ZrAuGa (space group F-43m) by r2SCAN => relative total energy ΔE of the ZrBeSi-type polymorph 18 meV per atom
ZrNH (space group Pnma) by r2SCAN => relative total energy ΔE of the ZrBeSi-type polymorph 88 meV per atom
ScZnIn (space group F-43m), type: ZrBeSi by SCAN => relative total energy ΔE of the ZrBeSi-type polymorph -14 meV per atom